DFT results

the reaction Ti(CH3)Cl3* + Al* → Ti(CH3)Cl2* + AlCl* on Al-terminated Al3Ti(110) by rev-vdW-DF2 => r(Ti···Cl) of the scissile bond in the transition structure 3.00 Å, r(Cl···Al) of the newly forming bond in the transition structure 2.51 Å, magnitude of the imaginary frequency at the transition state in the rigid-slab approximation 92 1/cm, total net Bader charge of the adsorbed species in the TS geometry -1.59 e, ZPE correction to Ea,fwd -0.02 eV